N12 run on (110) WSb2S surface (space group C2/m), 15.6 Å film (remark: doubtful: it includes the strain energy of another functional's geometry) finished: surface energy = 0.9 J/m²
BEEF-vdW run on (11-20) Zn3HgSTe3 surface (space group P3m1), 10.6 Å film (remark: doubtful: it includes the strain energy of another functional's geometry) finished: surface energy = 0.1 J/m²
PET-OMat-S (machine-learned potential) run on (110) intermetallic Ir3Ni surface (space group Pmmm), 4.4 Å film finished: surface energy = 2.1 J/m²
PET-MAD-S 1.6 (machine-learned potential) run on (100) intermetallic W6Mo surface (space group Fmmm), 7.9 Å film finished: surface energy = 4.1 J/m²
r²SCAN+SOC run on (100) intermetallic V8Mo surface (space group I4/mmm), 4.5 Å film (remark: doubtful: it includes the strain energy of another functional's geometry) finished: surface energy = 2.7 J/m²
PET-OMAD-S (machine-learned potential) run on (100) intermetallic TaNbIn surface (space group I4mm), 3.5 Å film finished: surface energy = 2.1 J/m²
optB88-vdW run on (100) Zn2Cd3Se2Te3 surface (space group Imm2), 8.7 Å film (remark: doubtful: it includes the strain energy of another functional's geometry) finished: surface energy = 0.3 J/m²
PET-OMat-S (machine-learned potential) run on (10-10) intermetallic Mg3Y3PtPd2 surface (space group P-62m), 19.0 Å film finished: surface energy = 1.0 J/m²
r²SCAN run on IrAu2Zn5 (space group I4/mmm), (100) surface, 10.0 Å film (remark: doubtful: the cells may differ in a second way, such as a distortion that only some of them made, so their differences needn't come from the stated change) finished: surface energy = 1.3 J/m²
r²SCAN run on (10-10) intermetallic UCuGa surface (space group P63/mmc), 7.9 Å film (remark: doubtful: it includes the strain energy of another functional's geometry) finished: surface energy = 1.6 J/m²
PBEsol run on ZrMoSi (space group Pnma), (001) surface, 12.3 Å film finished: surface energy = 2.6 J/m²
AM05 run on CsKNa2Te2 (space group P-3m1), (10-10) surface, 18.5 Å film (remark: doubtful: it includes the strain energy of another functional's geometry) finished: surface energy = 0.5 J/m²
HSE06 run on (001) aragonite CaCO3 surface (space group Pnma), 7.9 Å film finished: surface energy = 0.6 J/m² [experiment: CaCO3 (R-3c): surface energy 0.23 J/m² (single crystal, 298 K)]
r²SCAN run on RhInBi (space group F-43m), (110) surface, 6.8 Å film finished: surface energy = 0.8 J/m²
HSE12s run on (110) intermetallic ZrTaIr2 surface (space group P4/mmm), 8.4 Å film (remark: doubtful: it includes the strain energy of another functional's geometry) finished: surface energy = 2.6 J/m²
r²SCAN run on (110) intermetallic Ir2PdGa3 surface (space group P4/mmm), 10.3 Å film finished: surface energy = 1.4 J/m²
PBEsol run on In3Al2P3Sb2 (space group Cm), (010) surface, 6.3 Å film finished: surface energy = 0.6 J/m²
PBEsol run on (100) Al3B2As5 surface (space group Imm2), 3.7 Å film finished: surface energy = 0.7 J/m²
SevenNet-l3i5 (machine-learned potential) run on (100) La2SrS2F4 surface (space group I4/mmm), 4.0 Å film finished: surface energy = 0.5 J/m²
r²SCAN run on (101) intermetallic RhNi2Zn3 surface (space group P4/mmm), 11.0 Å film finished: surface energy = 2.1 J/m²
SCAN+rVV10 run on MgPbSSe (space group P-6m2), (11-20) surface, 6.0 Å film (remark: doubtful: it includes the strain energy of another functional's geometry) finished: surface energy = 0.7 J/m²
r²SCAN run on (10-10) intermetallic MgCu3Zn2 surface (space group P63/mmc), 3.6 Å film finished: surface energy = 1.4 J/m²
LDA run on CsMgI3 (cesium magnesium iodide) (space group P63/mmc), (10-10) slab, 7.0 Å film (remark: doubtful: it includes the strain energy of another functional's geometry) finished: surface energy = 0.1 J/m²
r²SCAN run on Ta3Al2 (space group P4/mbm), (101) surface, 10.8 Å film finished: surface energy = 2.8 J/m²